First-principles data

[PET-OMat-S (machine-learned potential)] tetragonal PdTi2Zn in P4mm, no. 99: lowest q = 0 optical phonon frequency ν_opt (minus sign if imaginary) = 146.7 1/cm